Simulation summary

We ran r2SCAN+U on MgNi2O4 (Cmcm) and found that its intraband plasma frequency is 2.07 eV, its v$_F$,rms is 2.82 ×10⁵ m/s, its ρ$_0$ × λ is 34.3 ×10⁻¹⁶ Ω m², its minimum unscreened plasma frequency is 1.31 eV, its largest principal value of ω$_p$ is 2.63 eV and its ρλ product along the best axis is 22.1 ×10⁻¹⁶ Ω m². When YHf$_2$Zr$_3$N$_6$ (C2/m, no. 12) is calculated with DFT-r2SCAN, the intraband plasma frequency is 6.34 eV, the v$_F$,rms is 8.10 ×10⁵ m/s, the ρ$_0$ × λ is 10.7 ×10⁻¹⁶ Ω m², the minimum unscreened plasma frequency is 5.46 eV, the largest principal value of ω$_p$ is 6.89 eV and the ρλ product along the best axis is 9.50 ×10⁻¹⁶ Ω m². When Ir$_2$CrGa (I4/mmm, no. 139) is calculated with DFT-r2SCAN, the intraband plasma frequency is 2.55 eV, the v$_F$,rms is 3.45 ×10⁵ m/s, the ρ$_0$ × λ is 29.8 ×10⁻¹⁶ Ω m², the minimum unscreened plasma frequency is 1.64 eV, the largest principal value of ω$_p$ is 3.77 eV and the ρλ product along the best axis is 14.6 ×10⁻¹⁶ Ω m². We ran DFT-r2SCAN on La$_2$AgAl (P4/mmm, no. 123) and found that its intraband plasma frequency is 3.57 eV, its v$_F$,rms is 4.04 ×10⁵ m/s, its ρ$_0$ × λ is 18.5 ×10⁻¹⁶ Ω m², its minimum unscreened plasma frequency is 3.31 eV, its largest principal value of ω$_p$ is 3.70 eV and its ρλ product along the best axis is 16.2 ×10⁻¹⁶ Ω m². When Hf$_3$Rh$_2$Pd (P4/mmm, no. 123) is calculated with DFT-r2SCAN, the intraband plasma frequency is 5.61 eV, the v$_F$,rms is 5.18 ×10⁵ m/s, the ρ$_0$ × λ is 8.53 ×10⁻¹⁶ Ω m², the minimum unscreened plasma frequency is 4.10 eV, the largest principal value of ω$_p$ is 6.23 eV and the ρλ product along the best axis is 7.05 ×10⁻¹⁶ Ω m². We ran DFT-r2SCAN on WAl$_{12}$ (Im-3, no. 204) and found that its intraband plasma frequency is 3.57 eV, its v$_F$,rms is 5.56 ×10⁵ m/s and its ρ$_0$ × λ is 23.5 ×10⁻¹⁶ Ω m². We ran DFT-r2SCAN on Ta6Mo (C2/m) and found that its intraband plasma frequency is 6.39 eV, its v$_F$,rms is 5.12 ×10⁵ m/s, its ρ$_0$ × λ is 6.50 ×10⁻¹⁶ Ω m², its minimum unscreened plasma frequency is 5.26 eV, its largest principal value of ω$_p$ is 7.60 eV and its ρλ product along the best axis is 4.51 ×10⁻¹⁶ Ω m². We ran DFT-r2SCAN on Pd12PtBi3 (P4/mmm) and found that its intraband plasma frequency is 2.27 eV, its v$_F$,rms is 3.24 ×10⁵ m/s, its ρ$_0$ × λ is 32.7 ×10⁻¹⁶ Ω m², its minimum unscreened plasma frequency is 1.78 eV, its largest principal value of ω$_p$ is 2.48 eV and its ρλ product along the best axis is 27.8 ×10⁻¹⁶ Ω m². When Ca$_4$Au$_5$Sn$_3$ (Cm, no. 8) is calculated with DFT-r2SCAN, the intraband plasma frequency is 2.81 eV, the v$_F$,rms is 4.31 ×10⁵ m/s, the ρ$_0$ × λ is 34.1 ×10⁻¹⁶ Ω m², the minimum unscreened plasma frequency is 1.59 eV, the largest principal value of ω$_p$ is 3.84 eV and the ρλ product along the best axis is 18.0 ×10⁻¹⁶ Ω m². We ran DFT-r2SCAN on CmFeC$_2$ (Amm2, no. 38) and found that its intraband plasma frequency is 0.71 eV, its v$_F$,rms is 1.63 ×10⁵ m/s, its ρ$_0$ × λ is 170 ×10⁻¹⁶ Ω m², its minimum unscreened plasma frequency is 0.53 eV, its largest principal value of ω$_p$ is 0.84 eV and its ρλ product along the best axis is 123 ×10⁻¹⁶ Ω m². When Sr4RhCl3 (P2/c) is calculated with r2SCAN+rVV10, the intraband plasma frequency is 0.57 eV, the v$_F$,rms is 1.64 ×10⁵ m/s, the ρ$_0$ × λ is 268 ×10⁻¹⁶ Ω m², the minimum unscreened plasma frequency is 0.42 eV, the largest principal value of ω$_p$ is 0.79 eV and the ρλ product along the best axis is 155 ×10⁻¹⁶ Ω m². We ran DFT-r2SCAN on Pd$_2$Pt$_4$Cu$_3$ (P3m1, no. 156) and found that its intraband plasma frequency is 6.76 eV, its v$_F$,rms is 5.45 ×10⁵ m/s, its ρ$_0$ × λ is 6.84 ×10⁻¹⁶ Ω m², its minimum unscreened plasma frequency is 3.97 eV, its largest principal value of ω$_p$ is 7.78 eV and its ρλ product along the best axis is 5.39 ×10⁻¹⁶ Ω m². When CaPtInGa (C2/m, no. 12) is calculated with DFT-r2SCAN, the intraband plasma frequency is 4.66 eV, the v$_F$,rms is 6.59 ×10⁵ m/s, the ρ$_0$ × λ is 15.8 ×10⁻¹⁶ Ω m², the minimum unscreened plasma frequency is 3.87 eV, the largest principal value of ω$_p$ is 5.24 eV and the ρλ product along the best axis is 12.9 ×10⁻¹⁶ Ω m². We ran DFT-r2SCAN on Cr$_9$FeB$_6$ (I4/m, no. 87) and found that its intraband plasma frequency is 2.12 eV, its v$_F$,rms is 1.69 ×10⁵ m/s, its ρ$_0$ × λ is 19.9 ×10⁻¹⁶ Ω m², its minimum unscreened plasma frequency is 1.82 eV, its largest principal value of ω$_p$ is 2.26 eV and its ρλ product along the best axis is 17.9 ×10⁻¹⁶ Ω m². We ran DFT-r2SCAN on Fe$_3$Co$_7$ (C2/m, no. 12) and found that its intraband plasma frequency is 7.13 eV, its v$_F$,rms is 5.58 ×10⁵ m/s, its ρ$_0$ × λ is 7.23 ×10⁻¹⁶ Ω m², its minimum unscreened plasma frequency is 7.03 eV, its largest principal value of ω$_p$ is 7.30 eV and its ρλ product along the best axis is 6.47 ×10⁻¹⁶ Ω m². When L11 PtAg is calculated with DFT-r2SCAN, the intraband plasma frequency is 7.17 eV, the v$_F$,rms is 9.00 ×10⁵ m/s, the ρ$_0$ × λ is 8.73 ×10⁻¹⁶ Ω m², the minimum unscreened plasma frequency is 5.58 eV, the largest principal value of ω$_p$ is 7.85 eV and the ρλ product along the best axis is 7.27 ×10⁻¹⁶ Ω m². When BaZnAlGe$_2$ (I-4m2, no. 119) is calculated with DFT-r2SCAN, the intraband plasma frequency is 3.94 eV, the v$_F$,rms is 6.51 ×10⁵ m/s, the ρ$_0$ × λ is 21.7 ×10⁻¹⁶ Ω m², the minimum unscreened plasma frequency is 3.74 eV, the largest principal value of ω$_p$ is 4.30 eV and the ρλ product along the best axis is 19.2 ×10⁻¹⁶ Ω m². We ran DFT-r2SCAN on Ba2Mg7 (R-3m) and found that its intraband plasma frequency is 2.98 eV, its v$_F$,rms is 3.88 ×10⁵ m/s, its ρ$_0$ × λ is 23.7 ×10⁻¹⁶ Ω m², its minimum unscreened plasma frequency is 2.56 eV, its largest principal value of ω$_p$ is 3.17 eV and its ρλ product along the best axis is 22.0 ×10⁻¹⁶ Ω m². When AgAl (P4/nmm, no. 129) is calculated with DFT-r2SCAN, the intraband plasma frequency is 7.15 eV, the v$_F$,rms is 11.6 ×10⁵ m/s, the ρ$_0$ × λ is 11.7 ×10⁻¹⁶ Ω m², the minimum unscreened plasma frequency is 6.30 eV, the largest principal value of ω$_p$ is 7.54 eV and the ρλ product along the best axis is 10.8 ×10⁻¹⁶ Ω m². We ran DFT-r2SCAN on SrCo$_4$Ge$_6$ (I-42m, no. 121) and found that its intraband plasma frequency is 2.49 eV, its v$_F$,rms is 3.07 ×10⁵ m/s, its ρ$_0$ × λ is 27.1 ×10⁻¹⁶ Ω m², its minimum unscreened plasma frequency is 1.51 eV, its largest principal value of ω$_p$ is 2.86 eV and its ρλ product along the best axis is 21.2 ×10⁻¹⁶ Ω m². When Hf3CoN (Cmcm) is calculated with DFT-r2SCAN, the intraband plasma frequency is 2.77 eV, the v$_F$,rms is 3.68 ×10⁵ m/s, the ρ$_0$ × λ is 24.8 ×10⁻¹⁶ Ω m², the minimum unscreened plasma frequency is 2.23 eV, the largest principal value of ω$_p$ is 3.60 eV and the ρλ product along the best axis is 14.6 ×10⁻¹⁶ Ω m². We ran DFT-r2SCAN on VRh$_5$Zn$_2$ (I4/mmm, no. 139) and found that its intraband plasma frequency is 4.07 eV, its v$_F$,rms is 3.91 ×10⁵ m/s, its ρ$_0$ × λ is 12.5 ×10⁻¹⁶ Ω m², its minimum unscreened plasma frequency is 4.06 eV, its largest principal value of ω$_p$ is 4.10 eV and its ρλ product along the best axis is 11.4 ×10⁻¹⁶ Ω m². When Pd6Cu3Ag2 (R-3m) is calculated with DFT-r2SCAN, the intraband plasma frequency is 6.00 eV, the v$_F$,rms is 6.03 ×10⁵ m/s, the ρ$_0$ × λ is 9.20 ×10⁻¹⁶ Ω m², the minimum unscreened plasma frequency is 4.64 eV, the largest principal value of ω$_p$ is 6.58 eV and the ρλ product along the best axis is 7.24 ×10⁻¹⁶ Ω m². When CaIr6In6 (Immm) is calculated with DFT-r2SCAN, the intraband plasma frequency is 3.79 eV, the v$_F$,rms is 3.68 ×10⁵ m/s, the ρ$_0$ × λ is 14.9 ×10⁻¹⁶ Ω m², the minimum unscreened plasma frequency is 2.38 eV, the largest principal value of ω$_p$ is 5.60 eV and the ρλ product along the best axis is 8.33 ×10⁻¹⁶ Ω m².